DFT results

r2SCAN+rVV10 on rescaled r2SCAN geometries gives the V_Si–F complex in Pd<sub>2</sub>Si (palladium silicide) in #189 (the lowest of the inequivalent Si sites, F next to 1 Si, host Si displaced off the lattice sites, including the vacancy's formation, F taken from F2 gas, removed Si referred to the pure element) (remark: not checked against measurements) a solution energy (without zero-point energy) of 0.47 eV and a solution energy (with zero-point energy from r2SCAN) of 0.48 eV. LAK on r2SCAN geometries gives an In atom (bonded to 5 O; 3.16 Å from the defect) at interstitial H (charge -1; as a hydroxyl; nearest metals Ga at 2.4 Å, In at 2.6 Å, In at 2.7 Å, In at 3.2 Å and In at 3.2 Å) in a-In–Ga–Zn–O with cation ratio In:Ga:Zn = 2:2:1 (remark: such values missed their lab check, which had only other elements; a learned potential made the glass; metals trap two of the electrons, and in HSE06 such forms are almost never as stable as charge +1; includes a lasting rearrangement of the glass; the sign means little, as η is near 1) a quadrupole coupling C_Q of ¹¹⁵In of 98 MHz. DFT-PBEsol predicts that interstitial Mn in wurtzite GaN in P63mc (in the lowest form on its migration path) (remark: a rival form or path lies close; not checked against measurements) has a relaxation volume (charge +2, Fermi level at the valence band top) of 14.7 Å³ and a relaxation volume (charge +2, Fermi level at the conduction band bottom) of 25.9 Å³. DFT-HSE06 predicts that a cobalt-on-beryllium substitution (Co<sub>Be</sub>) in wurtzite beryllium oxide in #186 (μ<sub>i</sub> = μ<sub>i</sub>(pure element) for every species) (remark: a hybrid suits this metal reservoir poorly; not checked against measurements) has a formation energy with Fermi level at valence band top (charge -3) of 28.21 eV. DFT-r2SCAN predicts that H-decorated O vacancy near the interface of amorphous SiO<sub>2</sub> on amorphous InGaZnO<sub>4</sub> (interface model 2) (5.7 Å deep in a-SiO<sub>2</sub>, measured from interface 1) (remark: one site in one model; not checked against measurements) has a binding energy (positive if bound) relative to a free H atom (charge +1 before and after) of 3.97 eV, a binding energy (positive if bound) relative to a free H atom (charge 0 before and after) of 1.29 eV and a binding energy (positive if bound) relative to a free H atom (Fermi level at the CBM of amorphous InGaZnO4) of 2.13 eV. transition-state theory on optB88-vdW//r2SCAN+rVV10 (no better than guessing on published processes) predicts that the initial uptake of tricarbonyl(trimethylenemethane)ruthenium after the inhibitor 3-hexyne (100 Pa; a full layer wherever it stays) on clean ruthenium (0001) versus OH-terminated amorphous Al<sub>2</sub>O<sub>3</sub> (7.2 OH/nm²) (precursor partial pressure 10 Pa) (remark: r2SCAN+rVV10 missed its lab check on sticking probabilities; first steps on ideal surfaces, not a film's selectivity; one patch of a glass that a learned potential made; the limits are for a further step that takes 1 s or no time; the slab has a lower form; this approach missed its lab check on selectivity; uptake on Ru(0001) is rough) has a lower limit of log10 of the uptake rate on Ru(0001) over that on Al2O3 (150 °C) of -15.4, a lower limit of log10 of the uptake rate on Ru(0001) over that on Al2O3 (250 °C) of -12.4, a lower limit of log10 of the uptake rate on Ru(0001) over that on Al2O3 (350 °C) of -10.3, a upper limit of log10 of the uptake rate on Ru(0001) over that on Al2O3 (150 °C) of -12.0, a upper limit of log10 of the uptake rate on Ru(0001) over that on Al2O3 (250 °C) of -9.6 and a upper limit of log10 of the uptake rate on Ru(0001) over that on Al2O3 (350 °C) of -7.0. LAK gives Li<sub>3</sub>Al<sub>2</sub> in #166 (r2SCAN-relaxed structure) a product ρλ of resistivity and mean free path (constant mean free path, along a) of 16.4 ×10⁻¹⁶ Ω m², a product ρλ of resistivity and mean free path (constant mean free path, along c) of 18.8 ×10⁻¹⁶ Ω m² and a product ρλ of resistivity and mean free path (constant mean free path, from the conductivity's mean over directions) of 17.1 ×10⁻¹⁶ Ω m². r2SCAN with spin–orbit coupling gives YCoC<sub>2</sub> in #38 (structure optimized with r2SCAN, axes chosen so that c > b > a) a mean Fermi velocity of 2.64 ×10⁵ m/s. r2SCAN+rVV10 predicts that one Hf atom on free-standing monolayer 1T-SnS2 with two S vacancies, one in each face and as close as they can be (where it lands) has a Bader charge of Hf of 1.73 e, a Hirshfeld moment of Hf of 0.00 μB, a net spin moment of 0 μB, a shortest Hf-S distance of 2.37 Å and a shortest Hf-Sn distance of 2.80 Å. r2SCAN-D4/SMD//B3LYP-D4 with 12 explicit outer waters predicts that the aqueous equilibrium [Bi(C3H4N2)(H2O)7]³⁺ ⇌ [Bi(C3H4N2)(OH)(H2O)5]²⁺ + H2O + H⁺ (ligand, in any protonation state: imidazole) (remark: the same calculation in ωB97M-V/SMD missed its lab check; the method's mean absolute error on like measurements is 2.6 log units) has a pKa at 25 °C of 0.4. r2SCAN+rVV10 predicts that the reaction [C8H20NSi]* + Hf(NMe2)4 → NMe2* + [C8H20NSi]Hf(NMe2)3* (Hf(NMe2)4 = tetrakis(dimethylamido)hafnium) at a full inhibitor layer of butyl(dimethylamino)dimethylsilane (bound by SiMe2(nBu)(NMe2) → SiC8H20N* + ½ H2; 2.0 per nm²) on bare W(110) (1.48 nm² cell) (remark: not checked against measurements; from a constrained structure, not a true saddle) has a transition-state energy (relative to the separated reactants) of 1.97 eV and an activation barrier (from the adsorbed state) of 2.89 eV. optB88-vdW//r2SCAN+rVV10 predicts that the reaction Ta(NMe2)5 → C10H29N5Ta* + H* (by C-H scission; Ta(NMe2)5 = pentakis(dimethylamido)tantalum) on clean Cu(111) surface (0.88 nm² supercell) (remark: not checked against measurements) has a reaction energy (from the separated reactants to the adsorbed products) of -0.72 eV. ωB97M-V//ωB97X-D3(BJ) predicts that the gas-phase dissociative electron attachment e⁻ + SiMe2(OSiMe3)2 → (CH3)2SiOSi(CH3)2OSi(CH3)3⁻ (rearranged) + CH3 (parent molecule: octamethyltrisiloxane) (remark: not checked against measurements) has a thermochemical threshold energy at 0 K of 2.97 eV. r2SCAN+rVV10//rev-vdW-DF2 gives the reaction NbCp(CO)3* → NbCp(CO)2* + CO* on Si-terminated NbSi2(10-12) (remark: the same calculation in rev-vdW-DF2 missed its lab check; the surface itself rearranges; the barrier may be too low, as DFT didn't follow the whole path; the barrier may be far too high, as the path may not begin at the reactant's lowest pose; an earlier saddle may be higher) an activation barrier from the adsorbed reactant of 0.46 eV. transition-state theory on r2SCAN-D4//PBE0-D3(BJ) predicts that the gas-phase reaction HfMe4 + NH3 → HfMe3(NH2) + CH4 (remark: not checked against measurements; the barrier from the reactants' complex may be much higher) has a log10 of the rate per molecule in s⁻¹ under 100 Pa of the co-reactant (200 °C) of 0.0, a log10 of the rate per molecule in s⁻¹ under 100 Pa of the co-reactant (300 °C) of 0.6 and a log10 of the rate per molecule in s⁻¹ under 100 Pa of the co-reactant (400 °C) of 1.1. ωB97M-V//ωB97X-D3(BJ) predicts that gaseous Ru(allyl)Cl(CO)2 (name: (allyl)dicarbonylchlororuthenium) has a change in the cation's energy on relaxing from the neutral's geometry of -0.66 eV and a change in the anion's energy on relaxing from the neutral's geometry of -0.37 eV. PBE0-D3(BJ)//ωB97X-D3(BJ) predicts that the dissociative attachment of a free electron to SbH<sub>3</sub> (gas phase, products SbH<sub>2</sub>⁻ and H) (remark: not checked against measurements) has a thermochemical threshold energy at 0 K of 1.41 eV. r2SCAN+rVV10 predicts that a surface O atom (bonded to 2 H and Hf; donating an H bond to Cl; 0.2 Å above the adsorbate-free surface's top heavy atom) beside intact adsorbed BCl3 on hydroxylated monoclinic HfO2(-111), with 2.3 terminal OH and 2.3 bridging OH per nm² (coverage 0.76 per nm²) (remark: a bond of the surface opens) has a bond length O-H of 0.97 Å, a bond length O-Hf of 2.27 Å and a hydrogen-bond length from H to its acceptor (donated to Cl) of 2.59 Å. r2SCAN ΔSCF on HSE06 geometries gives a Hf atom (bonded to 6 O at 2.02 to 2.22 Å; 2.4 Å from the defect's centre; 1.5 Å into the monoclinic HfO2 from the interface) at an O vacancy (charge -1; spin moment 1 μB; 0.2 Å into the monoclinic HfO2 from the interface) in a stack of monoclinic HfO<sub>2</sub>(001) film on an amorphous SiO<sub>2</sub> substrate (remark: atoms' shifts narrowly missed their lab check; one small model of the interface; the mean of any spin-split line; the frozen core made Hf's shifts 21% too large in test molecules) a core-level Hf 4f binding-energy shift (relative to the same atom without the defect) of -1.42 eV. DFT-r2SCAN gives the Σ13 (510)[001] symmetric tilt grain boundary in θ-CuAl2 (remark: not checked against measurements; may include another fault beside the boundary; a lower structure may exist) a grain boundary energy of 0.468 J/m² and an excess volume per area of 0.03 Å. r2SCAN+rVV10 gives the reaction [C4H9S]* + Ru(EtCp)(NC4H4) → EtCp* + [C4H9S]Ru(NC4H4) (Ru(EtCp)(NC4H4) = (ethylcyclopentadienyl)(pyrrolyl)ruthenium) at a full inhibitor layer of butanethiol (bound by BuSH → C4H9S* + ½ H2; 5.7 per nm²) on bare Ru(0001) (1.57 nm² cell) (remark: not checked against measurements; a structure isn't fully relaxed; an inhibitor lifts off the surface, over an unknown barrier; from a constrained structure, not a true saddle; its electronic state is in doubt) a transition-state energy (relative to the separated reactants) of 5.42 eV and an activation barrier (from the adsorbed state) of 5.93 eV. harmonic transition-state theory on rev-vdW-DF2 gives the elementary reaction TiI4* → TiI3* + I* on the Si-terminated (111) surface of C54-phase TiSi2 at a preadsorbed Ti coverage of 17.6 nm⁻² (1.36 nm² surface supercell) (remark: this method missed its lab check on clean surfaces' barriers; an adsorbed state may be short-lived; it may split as it lands; may be too fast, as any rise to the separated fragments isn't counted) a log10 of the forward rate constant in s⁻¹ (200 °C) of 11.0, a log10 of the forward rate constant in s⁻¹ (300 °C) of 11.3 and a log10 of the forward rate constant in s⁻¹ (400 °C) of 11.5. rev-vdW-DF2 predicts that Co/Si-terminated CoSi(100) with adsorbed cyclo-CH(SiCl<sub>3</sub>)CHCHCHCH has a shortest bond from adsorbate Cl to surface Co of 2.48 Å, a shortest bond from adsorbate C to surface Co of 2.06 Å, a shortest bond from adsorbate C to surface Si of 2.41 Å, a longest Cl-Si bond length within the adsorbate of 2.11 Å, a Si-C bond length within the adsorbate of 1.85 Å and a longest C-C bond length within the adsorbate of 1.53 Å. transition-state theory on r2SCAN+rVV10 with RPBE's prefactor predicts that the Cu monomer on Co(0001) with a quarter of the first-layer atoms replaced by W (remark: not checked against measurements; the added element's arrangement is assumed) has a rate per path of hopping in the easiest direction (25 °C) of 3.5e+07 s⁻¹, a rate per path of hopping in the easiest direction (100 °C) of 3e+08 s⁻¹, a rate per path of hopping in the easiest direction (250 °C) of 3.5e+09 s⁻¹ and a rate per path of hopping in the easiest direction (400 °C) of 1.4e+10 s⁻¹.